With r²SCAN, we obtain for FeRh6Al in C2/m a formation energy of -0.30 eV per atom.